| Formula | Space group | Case | Functional | Remark | Result |
|---|---|---|---|---|---|
| hexagonal Re | P6₃/mmc, no. 194 | suspended (101̄0)-oriented film, 3.11 nm in thickness,, thickness 26 atomic layers, two Re-terminated surfaces, each cut 0.80 Å above the underlying layer, T = 300 K, I ∥ [12̄10] | RPBE on rescaled r2SCAN geometries | not checked against measurements | width-normalized ballistic conductance at ΔE_F = -0.2 eV 42.8 G₀/nm; width-normalized ballistic conductance at ΔE_F = -0.1 eV 39.7 G₀/nm; width-normalized ballistic conductance at ΔE_F = +0.1 eV 40.2 G₀/nm; width-normalized ballistic conductance at ΔE_F = +0.2 eV 40.0 G₀/nm |
| cubic Au | Fm3̄m, no. 225 | suspended (111)-oriented film, 0.71 nm in thickness,, 3 atomic layers thick, top surface covered by an ordered fluorine overlayer at 6.8 atoms nm⁻², T = 300 K, current ∥ [12̄1] | RPBE on rescaled r2SCAN geometries | not checked against measurements | width-normalized ballistic conductance 6.57 G₀/nm; ballistic conductance normalised to cross-sectional area 0.700 ×10¹⁵ S/m²; ratio of ballistic conductance per cross-sectional area to that of the bulk 0.837; σ/σ_bulk in the constant relaxation time approximation with τ = τ_bulk 0.700; ballistic conductance relative to the clean film along the same crystal direction 0.806 |
| tetragonal Pt₂Si | I4/mmm, no. 139 | suspended (001)-oriented film, 0.7 nm in thickness,, thickness 5 atomic layers, two Si-terminated surfaces, T = 300 K, I ∥ [010] | PBEsol + non-self-consistent spin-orbit coupling on rescaled r2SCAN geometries | not checked against measurements | width-normalized ballistic conductance 5.41 G₀/nm; ballistic conductance normalised to cross-sectional area 0.605 ×10¹⁵ S/m²; ratio of ballistic conductance per cross-sectional area to that of the bulk 1.26; σ/σ_bulk in the constant relaxation time approximation with τ = τ_bulk 0.714 |
| cubic CoSi | P2₁3, no. 198 | suspended (100)-oriented film, 1.75 nm in thickness,, 32 at. layers, each face Co/Si-term. and cut 0.87 Å above next Co/Si layer, ordered H(ads) on top face, 5.2 at./nm², T = 300 K, I ∥ lower-conductance in-plane <100> | DFT-r2SCAN | not checked against measurements; magnetic here, unlike the bulk, perhaps spuriously; functionals differ widely on its moments | width-normalized ballistic conductance at ΔE_F = -0.2 eV 4.04 G₀/nm; width-normalized ballistic conductance at ΔE_F = -0.1 eV 3.27 G₀/nm; width-normalized ballistic conductance at ΔE_F = +0.1 eV 3.22 G₀/nm; width-normalized ballistic conductance at ΔE_F = +0.2 eV 3.83 G₀/nm |